Computed values

GaAs (F-43m, #216), substitutional Bi on the As site at the Ga core of the Lomer edge dislocation, Burgers vector 1/2⟨110⟩, line along ⟨110⟩, glide plane (001), core structure: 5/7 ring, one defect per 16.0 Å of line | r2SCAN meta-GGA (remark: the crystal between the cell's cores is strongly sheared) | distance from Bi to its nearest atom (at the core, charge 0): 2.73 Å | Löwdin charge of Bi (at the core, charge 0): 0.18 e | distance of its best site from the core's centre (charge 0): 2.6 Å | excess Voronoi volume of its best site in the clean core (charge 0): 23.7 %